Simulation summary

r2SCAN+rVV10 predicts that CsNa2BP2 (space group R-3m) has a density of 2.49 g/cm³, an energy above competing phases of 40 meV/atom and a cohesive energy of 3.23 eV/atom.

r2SCAN meta-GGA gives MnFeO4 (space group P312) a density of 5.31 g/cm³, an energy above competing phases of 53 meV/atom, a cohesive energy of 4.87 eV/atom and a states at Fermi level of 0.35 per eV per atom.

r2SCAN meta-GGA predicts that TiVSb (space group P6_3/mmc) (spin-restricted) has a density of 7.23 g/cm³, a cohesive energy of 4.11 eV/atom and a states at Fermi level of 1.878 per eV per atom.

r2SCAN meta-GGA predicts that Li2MgPd2As2 (space group R-3m) has a density of 5.63 g/cm³, a cohesive energy of 3.28 eV/atom and a states at Fermi level of 0.49 per eV per atom.

GGA-PBE predicts that Na4TaO4Cl (space group C2/c) has a density of 3.96 g/cm³, an energy above competing phases of 7 meV/atom and a cohesive energy of 4.78 eV/atom.

r2SCAN meta-GGA gives FeCo3AlSi (space group P3m1) a density of 7.22 g/cm³, an energy above competing phases of 9 meV/atom, a cohesive energy of 4.97 eV/atom and a states at Fermi level of 0.20 per eV per atom.

GGA-PBE gives rock-salt BaS (space group Fm-3m) a density of 4.23 g/cm³, an energy above competing phases of -743 meV/atom and a cohesive energy of 4.60 eV/atom. In the lab, it shows a density of 4200 kg/m³ (298 K) and a cohesive energy of 4.7 eV per atom (from formation heats).

r2SCAN meta-GGA predicts that FeCo2Ir5 (space group C2/m) has a density of 17.67 g/cm³, a cohesive energy of 6.24 eV/atom and a states at Fermi level of 0.892 per eV per atom.

r2SCAN meta-GGA predicts that Ba2LaTaO6 (space group I4/m) has a density of 7.09 g/cm³, an energy above competing phases of -31 meV/atom and a cohesive energy of 6.66 eV/atom.

r2SCAN meta-GGA gives MnPdHg8 (space group I4/mmm) a density of 11.90 g/cm³, a cohesive energy of 1.17 eV/atom and a states at Fermi level of 0.34 per eV per atom.

r2SCAN meta-GGA predicts that PbNbSe3 (space group Pma2) has a density of 6.72 g/cm³, an energy above competing phases of 46 meV/atom, a cohesive energy of 4.19 eV/atom and a states at Fermi level of 0.38 per eV per atom.

r2SCAN+U gives RbGaCrF4 (space group Cm) a density of 3.59 g/cm³ and an energy above competing phases of 230 meV/atom.

r2SCAN+U predicts that CaNi2O4 (space group Imma) has a density of 4.57 g/cm³ and an energy above competing phases of 76 meV/atom.

r2SCAN+U predicts that K3CrF6 (space group P2_1/c) has a density of 2.90 g/cm³ and an energy above competing phases of -45 meV/atom.

r2SCAN meta-GGA predicts that TaCoGe (space group F-43m) has a density of 11.43 g/cm³ and a cohesive energy of 5.99 eV/atom.

r2SCAN+U predicts that MnSe2O5 (space group C2/c) has a density of 4.27 g/cm³. In the lab, MnSe2O5 (ZnSe2O5 type, Pbcn) shows a density of 4.2 g/cm³ (single crystal).

r2SCAN meta-GGA predicts that Cs5AuSn4 (space group P-4m2) has a density of 4.10 g/cm³, an energy above competing phases of 114 meV/atom and a cohesive energy of 2.27 eV/atom.

r2SCAN meta-GGA gives Ba2SrSi3O9 (space group P-1) a density of 4.29 g/cm³, an energy above competing phases of 11 meV/atom and a cohesive energy of 6.27 eV/atom.

r2SCAN meta-GGA predicts that NaMn2Ge2 (space group I4/mmm) has a density of 4.91 g/cm³, an energy above competing phases of 25 meV/atom, a cohesive energy of 3.23 eV/atom and a states at Fermi level of 0.43 per eV per atom.

vdW-DF3-opt2 gives CdSiTe3 (space group C2/m) a density of 5.25 g/cm³ and an energy above competing phases of 51 meV/atom.

r2SCAN meta-GGA predicts that orthorhombic Mo2NiB2 has a density of 8.85 g/cm³, a cohesive energy of 6.16 eV/atom and a states at Fermi level of 0.35 per eV per atom. In experiments on it, the density is 8.4 g/cm³.

GGA-PBE predicts that EuCo2Ga3 (space group Cmcm) has a density of 7.93 g/cm³, an energy above competing phases of -30 meV/atom, a cohesive energy of 3.71 eV/atom and a states at Fermi level of 0.81 per eV per atom.

r2SCAN meta-GGA gives Ti2CuAlB6 (space group Pmmm) (no spin) a density of 4.68 g/cm³, a cohesive energy of 5.99 eV/atom and a states at Fermi level of 0.228 per eV per atom.

r2SCAN meta-GGA gives La3HgN (space group Imma) (no spin) a density of 7.88 g/cm³, a cohesive energy of 4.35 eV/atom and a states at Fermi level of 0.481 per eV per atom.

r2SCAN meta-GGA gives NaPtBi (space group P2_13) a density of 8.90 g/cm³, a cohesive energy of 3.28 eV/atom and a states at Fermi level of 0.29 per eV per atom.

r2SCAN+rVV10 gives RbMgAs (space group P4/nmm) a density of 3.63 g/cm³, an energy above competing phases of -118 meV/atom and a cohesive energy of 2.74 eV/atom.

vdW-DF3-opt2 predicts that AgHg2AuO4 (space group P-1) has a density of 10.49 g/cm³ and an energy above competing phases of 19 meV/atom.

r2SCAN+rVV10 gives VPS3 (space group C2/m) a density of 3.07 g/cm³, an energy above competing phases of -42 meV/atom and a cohesive energy of 4.33 eV/atom.

r2SCAN meta-GGA gives Li6BeMoO6F2 (space group Fm-3m) a density of 3.82 g/cm³, an energy above competing phases of 176 meV/atom and a cohesive energy of 4.77 eV/atom.

r2SCAN meta-GGA predicts that KCdP (space group P4/nmm) has a density of 3.91 g/cm³ and a cohesive energy of 2.25 eV/atom.

PBE+D3 gives NaCa2 (space group R-3m) a density of 1.47 g/cm³ and a states at Fermi level of 0.84 per eV per atom.

r2SCAN meta-GGA gives Sc3SnN (space group Pm-3m) a density of 5.06 g/cm³, a cohesive energy of 5.32 eV/atom and a states at Fermi level of 0.57 per eV per atom.